MoTiTe4 (space group P2/m), on the lattice of HfTiTe4 by GAM -> DOS near EF (about ±0.2 eV) 0.446 states/eV per atom, spin polarization ratio near the Fermi energy 43.57 %, largest local spin magnetic moment μ_spin 1.993 Bohr magnetons
Hf4WN4 (space group I4/m), +3.6% biaxial strain in the (100) plane by r2SCAN -> DOS near EF (about ±0.2 eV) 0.185 states/eV per atom, average in-plane stress (tensile positive) 16.02 GPa
TiCo4Al3 (space group P4/mmm), +1.2% biaxial strain in the (110) plane by r2SCAN -> DOS near EF (about ±0.2 eV) 0.577 states/eV per atom, elastic strain energy 3.555 meV per atom, average in-plane stress (tensile positive) 4.369 GPa
Na2LiF6 (space group P321) by r2SCAN (remark: doubtful: a missing or small moment may come from starting with too little spin, or none) -> DOS near EF (about ±0.2 eV) 1.752 states/eV per atom